{"formula": "bare TiSi2(001) in the C54 phase", "case": "reaction Hf(NMe2)4 → Hf(NMe2)3* + NMe2* (Hf(NMe2)4 = tetrakis(dimethylamido)hafnium) at a full inhibitor layer of butylphosphonic acid (bound by BuPO3H2 → PC4H10O3* + H*; 3.8 per nm²), 1.57 nm² surface unit cell", "xc": "rev-vdW-DF2//r²SCAN+rVV10", "remark": "not checked against measurements; from a constrained structure, not a true saddle; the slab has a lower form; the top may be a constrained point on the way into the layer", "TS energy relative to separated reactants [eV]": 1.53, "energy barrier with respect to the adsorbed state [eV]": 2.26, "inhibitor-induced shift in transition-state energy (inhibited minus uninhibited surface, each at its best site) [eV]": 4.14}
{"formula": "organosilicate glass (SiCOH) with CH3/Si = 2/3 (Si27C18O45H54 model)", "case": "reaction Si-CH3 + H2 → Si-H + CH4 of one molecule with one Si-CH3 bond, search over bonds of this kind, lowest result", "xc": "r²SCAN+rVV10", "remark": "barely checked against measurements; the glass is a bond-switching model; probably about 0.2 eV too low, to judge by coupled cluster on molecules", "reaction barrier measured from the free molecule and the empty glass [eV]": 2.80}
{"formula": "Cu2O(100) with 5.6 bridging OH per 100 Å² (model for the native oxide on copper)", "case": "reaction O-[C4H12NSi]* + HfCl4 → O-HfCl3* + [C4H12NSi]Cl at a full inhibitor layer of bis(dimethylamino)dimethylsilane (bound by SiMe2(NMe2)2 + H* → SiC4H12N* + C2H7N; 1.4 per nm²), 1.43 nm² surface unit cell", "xc": "rev-vdW-DF2//r²SCAN+rVV10", "remark": "not checked against measurements", "TS energy relative to separated reactants [eV]": 0.69, "energy barrier with respect to the adsorbed state [eV]": 1.91, "energy of the adsorbed products relative to the separated reactants [eV]": -0.79, "ΔE_rxn (separated reactants → separated products) [eV]": -0.12}
{"formula": "clean Cu(111) surface", "case": "reaction RuO4 → RuO3* + O* at a full inhibitor layer of diethyl sulfide (bound by Et2S → C4H9S* + ½ H2; 2.7 per nm²), less one molecule per cell,, 1.48 nm² surface unit cell", "xc": "rev-vdW-DF2//r²SCAN+rVV10", "remark": "not checked against measurements; its electronic state is in doubt", "TS energy relative to separated reactants [eV]": -2.13, "energy barrier with respect to the adsorbed state [eV]": 0.81, "inhibitor-induced shift in transition-state energy (inhibited minus uninhibited surface, each at its best site) [eV]": -0.34}
{"formula": "amorphous SiBCN with 8 at.% H (Si28B24N54C8H10 model)", "case": "reaction Si-C + HF → Si-F + H-C of one molecule with one Si-C bond, for one 1.82 Å bond between the attacked Si (bound to 3 N, 1 C) and the leaving C (bound to 1 B, 2 Si, at 106° and 133° to the bond), selected for a low-energy transition state", "xc": "r²SCAN on r²SCAN+rVV10 geometries", "remark": "barely checked against measurements; the glass is a bond-switching model; other bonds change too; this glass's gap and easiest reactions may be those of defects; probably about 0.2 eV too low, to judge by coupled cluster on molecules; the attacked bond doesn't fully break; counted from a lower form of the glass", "reaction barrier measured from the free molecule and the empty glass [eV]": -0.44}
{"formula": "Si44N62H26 model of a-SiN:H with 20% hydrogen content", "case": "reaction Si-H + NH3 → Si-NH2 + H2 of one molecule with one Si-H bond, for a single 1.48 Å bond chosen for its low-energy transition state, bond lengths at the attacked atom Si–H 1.48 Å and Si–N 1.72, 1.73 and 1.75 Å, departing H bound to 1 Si", "xc": "PBE0-D3(BJ) on r²SCAN+rVV10 geometries", "remark": "barely checked against measurements; the glass is a bond-switching model; probably about 0.2 eV too low, to judge by coupled cluster on molecules; the highest of 2 saddles", "reaction barrier measured from the free molecule and the empty glass [eV]": 0.91, "reaction barrier measured from the molecule's most stable state beside the bond [eV]": 0.69}
{"formula": "a-HfO2 slab with 6.7 surface OH per nm²", "case": "reaction O-H* + Hf(MeCp)2Me(OMe) → O-Hf(MeCp)2Me* + MeOH (Hf(MeCp)2Me(OMe) = methoxo(methyl)bis(methylcyclopentadienyl)hafnium) at a full inhibitor layer of butanethiol (bound by BuSH + OH* → C4H9S* + H2O; 3.3 per nm²), less one molecule per cell,, 1.19 nm² surface unit cell", "xc": "optB88-vdW//r²SCAN+rVV10", "remark": "not checked against measurements; one patch of a glass that a learned potential made", "TS energy relative to separated reactants [eV]": -0.72, "energy barrier with respect to the adsorbed state [eV]": 0.49, "inhibitor-induced shift in transition-state energy (inhibited minus uninhibited surface, each at its best site) [eV]": 0.05, "energy of the adsorbed products relative to the separated reactants [eV]": -0.89, "ΔE_rxn (separated reactants → separated products) [eV]": -0.15}
{"formula": "a-Al2O3 slab with 7.2 surface OH per nm²", "case": "reaction Mo(cht)(CO)3 → Mo(cht)(CO)2* + CO (Mo(cht)(CO)3 = tricarbonyl(cycloheptatriene)molybdenum) at a full inhibitor layer of aniline (bound by aniline + OH* → C6H6N* + H2O; 4.5 per nm²), less one molecule per cell,, 1.11 nm² surface unit cell", "xc": "r²SCAN+rVV10", "remark": "not checked against measurements; from a constrained structure, not a true saddle; one patch of a glass that a learned potential made; the slab has a lower form", "TS energy relative to separated reactants [eV]": 3.95, "energy barrier with respect to the adsorbed state [eV]": 4.67, "inhibitor-induced shift in transition-state energy (inhibited minus uninhibited surface, each at its best site) [eV]": 3.75}
{"formula": "clean W(110) surface", "case": "reaction HfCp2Me2 → Hf(C5H5)2Me* + Me* (HfCp2Me2 = bis(cyclopentadienyl)dimethylhafnium) at a full inhibitor layer of ethanol (bound by EtOH → C2H5O* + ½ H2; 6.7 per nm²), 1.48 nm² surface unit cell", "xc": "r²SCAN+rVV10", "remark": "not checked against measurements; its electronic state is in doubt; the inhibitors move aside, over an unknown barrier", "TS energy relative to separated reactants [eV]": 2.97, "energy barrier with respect to the adsorbed state [eV]": 3.58, "inhibitor-induced shift in transition-state energy (inhibited minus uninhibited surface, each at its best site) [eV]": 5.37}
{"formula": "non-crystalline Si3N4 with 4.3 surface NH2 and 4.3 surface NH per square nanometer", "case": "reaction N-H* + MoO2Cl2 → N-MoO2Cl* + HCl at a full inhibitor layer of benzotriazole (bound by benzotriazole + NH2* → C6H4N3* + NH3; 3.4 per nm²), less one molecule per cell,, 1.16 nm² surface unit cell", "xc": "HSE06-D3(BJ)//r²SCAN+rVV10", "remark": "not checked against measurements; its edge-sharing tetrahedra may be unusually reactive; one patch of a glass that a learned potential made; the slab has a lower form", "TS energy relative to separated reactants [eV]": 0.12, "energy barrier with respect to the adsorbed state [eV]": 1.53, "energy of the adsorbed products relative to the separated reactants [eV]": -0.07, "ΔE_rxn (separated reactants → separated products) [eV]": -0.26}
{"formula": "amorphous MoO3, OH coverage 4.1 nm⁻² (native MoOx model)", "case": "reaction O-H* + MoCl5 → O-MoCl4* + HCl at a full inhibitor layer of ethanol (bound by EtOH + OH* → C2H5O* + H2O; 3.4 per nm²), less one molecule per cell,, 1.46 nm² surface unit cell", "xc": "HSE06-D3(BJ)//r²SCAN+rVV10", "remark": "not checked against measurements; a structure isn't fully relaxed; from a constrained structure, not a true saddle; its electronic state is in doubt; one patch of a glass that a learned potential made; the top may be a constrained point on the way into the layer", "TS energy relative to separated reactants [eV]": -0.70, "energy barrier with respect to the adsorbed state [eV]": 0.63, "inhibitor-induced shift in transition-state energy (inhibited minus uninhibited surface, each at its best site) [eV]": -0.58}
{"formula": "disordered RuO2 adlayer on Ru(0001) with surface OH coverage of 3.8 per nm² (model of native RuOx on Ru)", "case": "reaction O-[C3H9Si]* + Ru(EtCp)2 → O-Ru(EtCp)* + [C3H9Si]EtCp (Ru(EtCp)2 = bis(ethylcyclopentadienyl)ruthenium) at a full inhibitor layer of (dimethylamino)trimethylsilane (bound by SiMe3(NMe2) + H* → SiC3H9* + C2H7N; 2.5 per nm²), less one molecule per cell,, 1.57 nm² surface unit cell", "xc": "optB88-vdW//r²SCAN+rVV10", "remark": "not checked against measurements; a structure isn't fully relaxed; from a constrained structure, not a true saddle; its electronic state is in doubt; one patch of a glass that a learned potential made; other bonds change too", "TS energy relative to separated reactants [eV]": 2.52, "energy barrier with respect to the adsorbed state [eV]": 3.61}
{"formula": "clean Ru(0001) surface", "case": "reaction Ta(NMe2)5 → Ta(NMe2)4* + NMe2* (Ta(NMe2)5 = pentakis(dimethylamido)tantalum) at a full inhibitor layer of (dimethylamino)trimethylsilane (bound by SiMe3(NMe2) → SiC5H14N* + ½ H2; 1.9 per nm²), 1.57 nm² surface unit cell", "xc": "rev-vdW-DF2//r²SCAN+rVV10", "remark": "not checked against measurements; the inhibitors move aside, over an unknown barrier", "TS energy relative to separated reactants [eV]": 2.17, "energy barrier with respect to the adsorbed state [eV]": 2.71, "inhibitor-induced shift in transition-state energy (inhibited minus uninhibited surface, each at its best site) [eV]": 3.77}
{"formula": "a-SiO2 slab with 4.1 surface OH per nm²", "case": "reaction O-H* + Hf(MeCp)2Me2 → O-Hf(MeCp)2Me* + CH4 (Hf(MeCp)2Me2 = dimethylbis(methylcyclopentadienyl)hafnium) at a full inhibitor layer of acetic acid (bound by AcOH + OH* → C2H3O2* + H2O; 3.4 per nm²), 1.45 nm² surface unit cell", "xc": "ωB97M-V//r²SCAN+rVV10", "remark": "not checked against measurements; one patch of a glass that a learned potential made; the slab has a lower form", "TS energy relative to separated reactants [eV]": 0.77, "energy barrier with respect to the adsorbed state [eV]": 1.76, "inhibitor-induced shift in transition-state energy (inhibited minus uninhibited surface, each at its best site) [eV]": 1.23, "ΔE_rxn (separated reactants → separated products) [eV]": -1.21}
{"formula": "AlN(0001), with NH2 on three in four of the top Al atoms and NH3 on the rest, carrying the product of Ru(tmm)(CO)3 → Ru(tmm)(CO)2* + CO", "case": "reaction Ru(tmm)(CO)2* + H2 → Ru(tmm)(CO)(H2)* + CO, 1.00 nm² surface unit cell", "xc": "rev-vdW-DF2//r²SCAN+rVV10", "remark": "not checked against measurements; the polar slab has an unscreened field; the precursor's own reaction is doubtful; the reference surface relaxed to a lower form", "TS energy relative to separated reactants [eV]": 2.06, "energy of the adsorbed products relative to the separated reactants [eV]": 1.35, "ΔE_rxn (separated reactants → separated products) [eV]": 1.52, "E_des of the gaseous product [eV]": 0.17}
{"formula": "glassy phosphosilicate network of composition Si32P4O74 with 0.125 P atoms per Si", "case": "reaction P=O + HF → P(F)-OH of one molecule with one P=O bond, search over bonds of this kind, lowest result", "xc": "r²SCAN+rVV10", "remark": "barely checked against measurements; the glass is a bond-switching model; probably about 0.2 eV too low, to judge by coupled cluster on molecules", "reaction barrier measured from the free molecule and the empty glass [eV]": -0.05}
{"formula": "amorphous SiO2 with one OH group to six Si (modelled as Si36O75H6)", "case": "reaction Si-O + NH3 → Si-NH2 + H-O of one molecule with one Si-O bond, at one 1.62 Å bond picked for a low product, with the attacked Si bonded to 4 O, and the leaving O to 2 Si at an angle of 152° to the bond", "xc": "r²SCAN on r²SCAN+rVV10 geometries", "remark": "barely checked against measurements; the glass is a bond-switching model; probably about 0.2 eV too low, to judge by coupled cluster on molecules", "reaction barrier measured from the free molecule and the empty glass [eV]": 0.91, "reaction barrier measured from the molecule's most stable state beside the bond [eV]": 1.50}
{"formula": "clean Mo(110) surface", "case": "reaction MoO2(acac)2 → C10H13MoO6* + H* (by C-H scission; MoO2(acac)2 = bis(acetylacetonato)dioxomolybdenum) at a full inhibitor layer of bis(dimethylamino)dimethylsilane (bound by SiMe2(NMe2)2 → SiC6H17N2* + ½ H2; 2.0 per nm²), 1.54 nm² surface unit cell", "xc": "rev-vdW-DF2//r²SCAN+rVV10", "remark": "not checked against measurements; the inhibitors move aside, over an unknown barrier", "TS energy relative to separated reactants [eV]": -0.02, "inhibitor-induced shift in transition-state energy (inhibited minus uninhibited surface, each at its best site) [eV]": 5.81}
{"formula": "amorphous silicon oxyfluoride (SiOF) whose F atomic fraction is 7% (represented by Si36F8O68)", "case": "reaction Si-F + H2O → Si-OH + HF of one molecule with one Si-F bond, mean value for 3 representative bonds", "xc": "r²SCAN on r²SCAN+rVV10 geometries", "remark": "barely checked against measurements; the glass is a bond-switching model; probably about 0.2 eV too low, to judge by coupled cluster on molecules", "reaction barrier measured from the free molecule and the empty glass [eV]": 1.07, "reaction barrier measured from the molecule's most stable state beside the bond [eV]": 1.23}
{"formula": "amorphous TiO2 with 4.1 OH per nm²", "case": "reaction O-H* + HfCl4 → O-HfCl3* + HCl at a full inhibitor layer of ethanol (bound by EtOH + OH* → C2H5O* + H2O; 4.1 per nm²), less one molecule per cell,, 1.46 nm² cell", "xc": "ωB97M-V//r²SCAN+rVV10", "remark": "not checked against measurements; from a constrained structure, not a true saddle; one patch of a glass that a learned potential made; the products lie above the transition state", "TS energy relative to separated reactants [eV]": -1.20, "inhibitor-induced shift in transition-state energy (inhibited minus uninhibited surface, each at its best site) [eV]": 0.24}
{"formula": "amorphous HfSiO4 network", "case": "reaction Si-O + H2 → Si-H + H-O of one molecule with one Si-O bond, single site chosen for a low-energy product: bond length 1.6 Å, Si under attack with 4 O neighbors, departing O with 2 Si neighbors and a bond angle of 130°", "xc": "r²SCAN on r²SCAN+rVV10 geometries", "remark": "barely checked against measurements; a learned potential made the glass; probably about 0.2 eV too low, to judge by coupled cluster on molecules; the search is unsure in glasses with a metal; the attacked bond doesn't fully break", "reaction barrier measured from the free molecule and the empty glass [eV]": 1.72, "reaction barrier measured from the molecule's most stable state beside the bond [eV]": 1.68}
{"formula": "amorphous Al2SiO5 network", "case": "reaction Si-O + HF → Si-F + H-O of one molecule with one Si-O bond, search over bonds of this kind, lowest result", "xc": "r²SCAN on r²SCAN+rVV10 geometries", "remark": "barely checked against measurements; a learned potential made the glass; probably about 0.2 eV too low, to judge by coupled cluster on molecules; the search is unsure in glasses with a metal; the molecule may have easier ways to react; the attacked bond doesn't fully break", "reaction barrier measured from the free molecule and the empty glass [eV]": -0.09}
{"formula": "amorphous Si4O5N2 network", "case": "reaction Si-N + NH3 → Si-NH2 + H-N of one molecule with one Si-N bond, for a single 1.81 Å bond selected for its low transition-state energy, attacked Si coordinated by 2 O and 2 N, leaving N by 3 Si at 86° and 150° to that bond", "xc": "rev-vdW-DF2 on r²SCAN+rVV10 geometries", "remark": "barely checked against measurements; a learned potential made the glass; probably about 0.2 eV too low, to judge by coupled cluster on molecules", "reaction barrier measured from the free molecule and the empty glass [eV]": 0.39}
{"formula": "clean TiN(100)", "case": "reaction Ru(EtCp)2 → C14H17Ru* + H* (by C-H scission, on the surface's metal atoms; Ru(EtCp)2 = bis(ethylcyclopentadienyl)ruthenium), 1.16 nm² surface unit cell", "xc": "optB88-vdW//r²SCAN+rVV10", "remark": "r2SCAN+rVV10 missed its lab check on barriers; crowded by its periodic images", "TS energy relative to separated reactants [eV]": 0.21}